DFT results

[r2SCAN ΔSCF on HSE06 geometries] amorphous HfO2 film on amorphous Al2O3, Hf atom (bonded to 5 O at 2.02 to 2.34 Å and 1 Hf at 3.43 Å; 1.9 Å from the defect's centre; 2.2 Å into the amorphous HfO2 from the interface) at an O vacancy (charge 0; 3.1 Å into the amorphous HfO2 from the interface) in a stack (remark: atoms' shifts narrowly missed their lab check; one small model of the interface; the frozen core made Hf's shifts 21% too large in test molecules): Hf 4f core-level shift with respect to the mean binding energy in the interior of a-HfO2 without the defect = -0.06 eV
[r2SCAN ΔSCF] monoclinic HfO2 (space group P21/c), C on O's site next to Si on Hf's site, charge +2, on the O site with 3 Hf at 2.04 to 2.14 Å, atom: Hf with 6 O at 2.04 to 2.27 Å and 1 C at 2.41 Å, 2.2 Å from the defect (remark: such values missed their lab check, which had only other elements; the frozen core may make Hf's shifts 10 to 20% too large): ΔE_B(Hf 4f) relative to the perfect crystal = 0.05 eV, initial-state Hf 4f binding-energy shift with respect to the pristine crystal = 0.23 eV, screening contribution to the Hf 4f binding-energy shift with respect to the pristine crystal = -0.18 eV
[HSE06 ΔSCF] interface model of orthorhombic Hf0.5Zr0.5O2(100) on a-SiO2, Hf atom (bonded to 7 O at 1.94 to 2.53 Å and 1 H at 2.01 Å; bonded to the added H; 1.5 Å into the orthorhombic Hf0.5Zr0.5O2 from the interface) at interstitial H (charge -1; 3.4 Å into the orthorhombic Hf0.5Zr0.5O2 from the interface) in a stack (remark: atoms' shifts narrowly missed their lab check; one small model of the interface; the alloy is an ordered stand-in; the frozen core made Hf's shifts 21% too large in test molecules): core-level Hf 4f binding-energy shift (relative to the mean line inside the orthorhombic Hf0.5Zr0.5O2 without the defect) = -0.55 eV
[r2SCAN ΔSCF on HSE06 geometries] m-HfO2(001) on a-SiO2, Hf atom (bonded to 2 H at 2.02 Å and 6 O at 2.10 to 2.40 Å; bonded to the added H; 1.4 Å into the monoclinic HfO2 from the interface) at an O vacancy with added 2 H (charge 0; 1.2 Å into the monoclinic HfO2 from the interface) in a stack (remark: atoms' shifts narrowly missed their lab check; one small model of the interface; the frozen core made Hf's shifts 21% too large in test molecules): ΔE_B(Hf 4f) relative to the average inside defect-free monoclinic HfO2 = 0.54 eV
[r2SCAN ΔSCF] ordered Hf0.5Zr0.5O2 (space group Pc), Sc-for-Hf substitution, polar orthorhombic phase, Hf and Zr in alternate (001) planes, charge -1, atom: Hf with 7 O at 2.05 to 2.26 Å, 3.5 Å from the defect (remark: such values missed their lab check, which had only other elements; the frozen core may make Hf's shifts 10 to 20% too large): ΔE_B(Hf 4f) relative to the perfect crystal = -0.20 eV, initial-state Hf 4f binding-energy shift with respect to the pristine crystal = -0.21 eV, screening contribution to the Hf 4f binding-energy shift with respect to the pristine crystal = 0.01 eV
[LAK ΔSCF on r2SCAN geometries] sandwich of non-crystalline HfO2 between TiN(001) slabs (oxygen content raised by 5.2 atoms per nm²), Hf atom (bonded to 6 O at 2.00 to 2.31 Å and 1 F at 2.08 Å; bonded to the added F; 3.2 Å into the amorphous HfO2 from the electrode's outer plane) at interstitial F (2.5 Å into the amorphous HfO2 from the electrode's outer plane) in a stack (remark: atoms' shifts narrowly missed their lab check; one small model of the interface; the stack has a lower, rebuilt form; includes a wider rearrangement of the stack; atoms move off their sites; the frozen core made Hf's shifts 21% too large in test molecules): Hf 4f CLS vs. the same atom with the defect absent = 0.02 eV